{"compound": "PbCdI3", "space_group": "P-31m", "system": "(10-12) surface", "method": "r2SCAN+rVV10", "surface energy [J/m2]": 0.04}
{"compound": "AsRhTi (1 1 1)", "space_group": "Pnma", "method": "r²SCAN", "surface energy [J/m2]": 1.75}
{"compound": "KTiO2", "space_group": "R-3m", "system": "(10-14) surface", "method": "GGA-PBE", "surface energy [J/m2]": 0.22}
{"compound": "Au5Sn (01-12)", "space_group": "R32", "method": "GGA-PBE", "surface energy [J/m2]": 0.58}
{"compound": "Cl6Cu2Hf (10-12)", "space_group": "P-3", "method": "rev-vdW-DF2", "surface energy [J/m2]": 0.15}
{"compound": "β-ditantalum nitride (21-31)", "method": "r²SCAN", "surface energy [J/m2]": 2.82}
{"compound": "AsSi2TeZr2 (0 0 1)", "space_group": "P4/nmm", "method": "r²SCAN", "surface energy [J/m2]": 0.07}
{"compound": "AuCaPb (10-13)", "space_group": "P-6m2", "system": "alternative slab cut", "method": "r²SCAN", "surface energy [J/m2]": 0.73}
{"compound": "AsCo3 (1 1 1)", "space_group": "Pm-3m", "system": "spin polarisation off", "method": "GGA-PBE", "surface energy [J/m2]": 1.72}
{"compound": "CsRu2Sc4Te2 (0 0 1)", "space_group": "P4/mmm", "method": "GGA-PBE", "surface energy [J/m2]": 0.19}
{"compound": "BaInSnH", "space_group": "P3m1", "system": "(10-11) surface", "method": "r2SCAN+rVV10", "remark": "may be polar", "surface energy [J/m2]": 0.82}
{"compound": "CaSiZn (0001)", "space_group": "P63/mmc", "method": "r²SCAN", "surface energy [J/m2]": 1.04}